{"formula": "GaIr5Sc2B2 (311)", "sg": "P4/mbm", "xc": "DFT (r2SCAN)", "E_surf [J/m2]": 2.28}
{"formula": "V4Mg2O9", "sg": "C2/c", "xc": "DFT (r2SCAN)", "shear modulus G [GPa]": 96, "elastic modulus [GPa]": 248}
{"formula": "GdCo2Ni2B", "sg": "Cmmm", "case": "(100) surface", "xc": "DFT (r2SCAN)", "E_surf [J/m2]": 2.15}
{"formula": "ThSi2", "sg": "I41/amd", "xc": "DFT (r2SCAN)", "average formation energy E_f for a vacancy set [eV]": 0.77}
{"formula": "SnZnCu2Se3S", "sg": "P1", "xc": "hybrid DFT (HSE06)", "calculated band-gap energy [eV]": 0.91, "lab value": "Cu2ZnSn(S0.25Se0.75)4 (alloy, kesterite, I-4): optical gap 1.1 eV (film, solar cell absorber, S/(S+Se) ratio by EDS, external quantum efficiency)"}
{"formula": "MgCdGe2P4", "sg": "I-4", "case": "(102) surface", "xc": "DFT (r2SCAN)", "E_surf [J/m2]": 0.80}
{"formula": "Ag4K2S3", "sg": "C2/m", "xc": "hybrid DFT (HSE06)", "calculated Eg^dir [eV]": 0.89, "calculated fundamental gap including spin–orbit effects [eV]": 0.88}
{"formula": "Ca2BaI6", "sg": "P-31m", "xc": "r2SCAN+rVV10", "D_calc [g/cc]": 4.03, "E_compound − E_competing phases [meV per atom]": 51, "cohesive energy per atom [eV/atom]": 3.59}
{"formula": "BiNiO3 (bismuth nickel oxide)", "sg": "P21/c", "case": "(010) slab", "xc": "DFT (r2SCAN)", "remark": "on the second side of (010), next to Ni and O", "H2 dissociation barrier relative to the adsorbed molecule at the r2SCAN level [eV]": 0.41, "r2SCAN E_act for surface dissociation of H2 (gas-phase initial state) [eV]": 0.36, "DFT-r2SCAN energy of side-by-side H2 dissociation products [eV]": -1.24, "transition-state (TS) energy for H2 splitting at the r2SCAN level [eV]": 0.36}
{"formula": "Ti7NbN8", "sg": "Fm-3m", "xc": "DFT (r2SCAN)", "average volume per atom [A^3/atom]": 9.7}
{"formula": "BiScCa", "sg": "I4/mmm", "xc": "revTPSS", "average volume per atom [A^3/atom]": 28.6}
{"formula": "IrSnS", "sg": "P21/c", "xc": "DFT (r2SCAN)", "D_calc [g/cc]": 10.06, "E_compound − E_competing phases [meV per atom]": -20, "cohesive energy per atom [eV/atom]": 4.96}